At the PBEsol level, trigonal Al₃SbAs₂ (P3m1) (remark: doubtful) shows a volume of 25 Å³ per atom.